Calculated properties

crystal	case	theory	remark	result
interstitial H near the interface of amorphous HfO2 on amorphous InGa3Zn2O8	0.2 Å into the amorphous InGa3Zn2O8 from interface 1, bonded to 1 O at charge +1, bonded to 1 Hf + 1 Zn at charge -1	HSE06 hybrid DFT	one site in one model; one charge is only metastable; this method missed its lab check; includes rebonding	ΔQ = (Σ m_i ΔR_i²)^½ between charge states +1 and -1 17.7 amu^½ Å
beta-Si3N4	B_Si center, using elemental reference phases for the atomic chemical potentials	HSE06 hybrid DFT	not checked against measurements	defect formation energy at mid-gap 1.09 eV; stable charge state q at midgap E_F -1 e; defect formation energy at the valence band maximum (q = 0) 3.17 eV; defect formation energy at the valence band maximum (q = -1) 3.97 eV
SiI2(ads) → SiI(ads) + I(ads) on Si-terminated NbSi2(10-12)	-	r2SCAN+rVV10//rev-vdW-DF2	the same calculation in rev-vdW-DF2 missed its lab check; the surface itself rearranges	forward activation barrier from the adsorbed reactant 0.26 eV
anatase cell of 8 TiO2 units with lead replacing 1 of the titanium atoms and 2 H in the interstices	lowest-energy config. found, stress σ = 0, s.g. P2, ideal anatase axes a ≤ b	r2SCAN+rVV10	not checked against measurements; includes local shifts around the defects	average polar displacement of Ti along a 0.029 Å; average polar displacement of Ti along b 0.029 Å; c component of the average Ti polar displacement 0.000 Å; polarization P from ionic displacements and formal charges 3.5 μC cm⁻²
H at the Σ13 (31-40)[0001] symmetric tilt grain boundary in hcp Ru	solute concentration at the boundary of 1 atom/0.83 nm²	r2SCAN meta-GGA	not checked against measurements; the host has moments that may be an artifact	surface segregation energy from an interstitial site in bulk Ru, solute at its most stable site on either fracture surface (negative if bound) -0.96 eV
adsorbed WF6 on a fluorinated monoclinic ZrO2 (-111) surface carrying 18.0 F atoms per nm²	adsorbed as the whole molecule, 0.75 per square nanometre	r2SCAN+rVV10	the surface is metastable, as it has a lower form	Q_Bader(adsorbate), net 0.02 e; adsorption-induced vacuum level shift -0.56 eV
Si(100)-(2×1), with one H on each dimer atom	C atom (in C3H6O2; bonded to 2 H and 2 C) of reacted EtCOOH (inserted into a surface Si-Si bond), coverage 0.85 per nm²	r2SCAN ΔSCF on r2SCAN+rVV10 geometries	not checked against measurements; other products may be lower	core-level C 1s binding-energy shift (relative to C bonded to 2 H and 2 C in gaseous EtCOOH) -1.72 eV; initial-state part of the C 1s shift (relative to C bonded to 2 H and 2 C in gaseous EtCOOH) 0.04 eV; final-state (screening) part of the C 1s shift (relative to C bonded to 2 H and 2 C in gaseous EtCOOH) -1.76 eV
bare Ir(111)	Cl atom (in Cl3Si; bonded to Si; one of 2 alike) of reacted SiCl4 (split into Cl3Si (on Ir) and Cl (on Ir)), coverage 0.98 per nm²	PBEsol ΔSCF on r2SCAN+rVV10 geometries	not checked against measurements; other products may be lower	Cl 2p3/2 binding energy plus the adsorbate-free surface's work function minus the 2p3/2 binding energy of Cl bonded to Si in gaseous SiCl4 -2.19 eV